According to r2SCAN+rVV10, hexagonal SrAg5(0001) deposited on cubic Ca(111) has a work of separation of 1.67 J/m², a shortest distance across of 2.86 Å and a contact potential of 1.04 eV.
At the r2SCAN+rVV10 with HSE06 band edges level, rhombohedral Al2O3(0001) deposited on trigonal MgO2H2(0001) shows a valence offset (film less substrate) of 1.82 eV and a conduction offset (film less substrate) of 3.47 eV.
At the r2SCAN+rVV10 level, Fm-3m HfO2(111) on P-3m1 Pd3P2S8(0001) shows a work of separation of 0.113 J/m², a shortest distance across of 2.96 Å and an interface dipole of -0.0381 eV.
According to r2SCAN+rVV10, TiO2(101) [I4_1/amd] deposited on orthorhombic DyCl3(021) has a work of separation of 0.604 J/m², a shortest distance across of 2.17 Å and an interface dipole of -0.197 eV.
At the r2SCAN+rVV10 level, orthorhombic Cu3Al(100) deposited on rhombohedral B(11-20), coincidence cell 3 shows a shortest distance across of 2.00 Å and an interface dipole of 0.932 eV.
At the r2SCAN+rVV10 with HSE06 band edges level, P42/mnm MgF2(110) on I41/a SrAu2O4(112) shows a valence offset (film less substrate) of -3.34 eV and a conduction offset (film less substrate) of 3.16 eV.
At the r2SCAN+rVV10 level, cubic LiF(100) deposited on tetragonal ZrO2(001), coincidence cell 2 shows a work of separation of 0.550 J/m², a shortest distance across of 1.93 Å and an interface dipole of -1.10 eV.
According to r2SCAN+rVV10, hexagonal MgTe(10-10) deposited on hexagonal CdS(11-20) has a work of separation of 0.575 J/m², a shortest distance across of 2.44 Å and an interface dipole of 0.110 eV.
According to r2SCAN+rVV10 with HSE06 band edges, Fm-3m SrSe(100) on Fm-3m ZrO2(111) has a valence offset (film less substrate) of 2.38 eV and a conduction offset (film less substrate) of 0.325 eV.
At the r2SCAN+rVV10 with HSE06 band edges level, cubic NaI(110) deposited on orthorhombic CsS(101), coincidence cell 2 shows a valence offset (film less substrate) of -0.516 eV and a conduction offset (film less substrate) of 1.25 eV.
At the r2SCAN+rVV10 with HSE06 band edges level, tetragonal ZrO2(100) deposited on tetragonal Cu2ZnSnS4(100) shows a valence offset (film less substrate) of -3.00 eV and a conduction offset (film less substrate) of 1.36 eV.
At the r2SCAN+rVV10 with HSE06 band edges level, cubic KZnF3(110) deposited on cubic ZnCr2O4(110), coincidence cell 2 shows a valence offset (film less substrate) of -2.69 eV and a conduction offset (film less substrate) of -0.568 eV.